First-principles data

At the r2SCAN level, Gd6OsO12 (space group R-3) shows a Gd phonon band center of 137 1/cm, an Os phonon band center of 191 1/cm and an O phonon band center of 401 1/cm.